YInGa₂O₆ [P3̄m1], biaxial ε∥ = -3%, (0001) plane
functional: HSE06@PBE
calculated smallest direct gap: 3.924 eV

ZnSnN₂ [Pm]
functional: DFT (r2SCAN)
average volume per atom: 14 Å³/atom

MnCuCo₂Pt₂Ni₂ [P4/mmm]
functional: MACE-MPA-0 (machine-learned potential)
lowest q = 0 optical phonon frequency ν_opt (minus sign if imaginary): 54.56 cm-1

elpasolite Cs₂LiYCl₆ [Fm3̄m]
functional: DFT-PBE
remark: doubtful
directionally averaged hole effective mass (harmonic mean): 1.703 mₑ

ScCu₂GaO₄ [P3̄m1], under biaxial strain of +3% in the (0001) plane, other dimensions fixed
functional: DFT-PBEsol
ΔE vs. the undeformed cell: 17.51 meV atom⁻¹
average of the two in-plane principal stresses (tension taken as positive): 7.818 GPa

RuCoIr₂Si₈ [P2/m], +3% [010] uniaxial strain
functional: DFT (r2SCAN)
electronic density of states near the Fermi level (within about 0.4 eV): 0.393 states/eV per atom
ΔE vs. the undeformed cell: 2.515 meV atom⁻¹
σ_uniaxial (tensile > 0): 1.743 GPa

YAlN₂ [P6̄m2]
functional: DFT-PBE
D_calc: 4.203 g/cm^3
avg. NN distance rNN: 2.170 Å
unit cell dimension a: 3.759 Å
c-axis lattice parameter: 4.645 Å
average of the 5 shortest interatomic distances from the Y site: 2.231 Å

Mn₂NiCuSb₂ [R3m], +1.6% [0001] uniaxial strain
functional: DFT (LDA)
electronic density of states near the Fermi level (within about 0.2 eV): 0.470 states/eV per atom
spin polarization P close to the Fermi level: -14.86 %
largest single-site spin moment (m_max): 3.667 μ_B